When Al4BiAs2 [P1] is calculated with PET-OMat-S (machine-learned potential), the E_form is -0.02 eV per atom.
We ran DFT-PBEsol on trigonal Ni3PdGe2 [P3m1, #156] and found that its E_form is -0.33 eV per atom.
When monoclinic HgCN2 [P2_1/c, #14] is calculated with DFT (LDA) (remark: doubtful: it includes the strain energy of another functional's geometry), the E_form is 0.19 eV per atom. When HgCN2 (phase not stated) is measured, the formation enthalpy is 276 kJ/mol, or 0.715 eV/atom (298 K).
When hexagonal AlIn3B8 [P6/mmm, #191] is calculated with DFT (LDA) (remark: doubtful: it includes the strain energy of another functional's geometry), the E_form is 0.38 eV per atom.
When orthorhombic Ga3Hf2 [Cmcm, #63] is calculated with optPBE-vdW (remark: doubtful: it includes the strain energy of another functional's geometry), the E_form is -0.34 eV per atom.
We ran DFT-r2SCAN on hexagonal NbS [P-6m2, #187] and found that its E_form is -1.08 eV per atom.
We ran DFT-PBEsol on UAuGa [P63/mmc] and found that its E_form is -0.26 eV per atom.
When orthorhombic GaIn2P2As [Imm2, #44] is calculated with PET-OMat-S (machine-learned potential), the E_form is -0.26 eV per atom.
We ran DFT-PBEsol on rhombohedral CoOsZr2 [R-3m, #166] (remark: not the ground state) and found that its E_form is -0.41 eV per atom.
We ran rVV10 on monoclinic C2H8CdI2N4Se2 [P2_1/c, #14] and found that its E_form is -0.31 eV per atom.
We ran RPA@r2SCAN on Au2CuZn [P4/mmm] and found that its E_form is -0.18 eV per atom.
We ran DFT-HSE06 on tetragonal Pd2UGe2 [I4/mmm, #139] (remark: not the ground state; doubtful) and found that its E_form is -0.82 eV per atom.
When Na4Al4As3P [P1] is calculated with DFT-PBEsol, the E_form is -0.42 eV per atom.
We ran DFT-HSE06 on Zr6FeCd5 [Immm] (remark: doubtful: it includes the strain energy of another functional's geometry) and found that its E_form is 0.02 eV per atom.
When monoclinic Ge4SSe2Te [P2/m, #10] is calculated with WC (remark: doubtful: it includes the strain energy of another functional's geometry), the E_form is -0.23 eV per atom.
We ran DFT-PBEsol on V2GaC [R-3m] and found that its E_form is -0.50 eV per atom.
When rhombohedral Ge2S3 [R-3, #148] is calculated with rev-vdW-DF2, the E_form is -0.25 eV per atom.
We ran MS2 on rhombohedral Sb6TeO12 [R-3, #148] and found that its E_form is -1.36 eV per atom.
We ran PET-OMat-S (machine-learned potential) on trigonal Ge3Sn4 [P-3m1, #164] and found that its E_form is 0.14 eV per atom.
When tetragonal Sn2Pt5 [P4/mmm, #123] is calculated with DFT-HSE06 (remark: doubtful: it includes the strain energy of another functional's geometry), the E_form is -0.53 eV per atom.
We ran DFT-PBEsol on tetragonal Sr5Ge3O8 [I4mm, #107] and found that its E_form is -2.13 eV per atom.
We ran DFT-r2SCAN on tetragonal Ga2AuRhLa [P4/nmm, #129] and found that its E_form is -0.79 eV per atom.
When Cu2InMnSe4 [I-42m] is calculated with DFT-r2SCAN, the E_form is -0.57 eV per atom.
When HfTiZr2O2 [P1] is calculated with MACE-MPA-0 (machine-learned potential), the E_form is -1.79 eV per atom.